{"compound": "zinc-blende gallium phosphide", "system": "interstitial Ag atom, most stable configuration on the diffusion path", "method": "PBEsol", "remark": "a rival form or path lies close; not checked against measurements", "isotropic principal value of the elastic dipole (positive if it expands the crystal) (charge +1, Fermi level at the valence band top) [eV]": 9.3}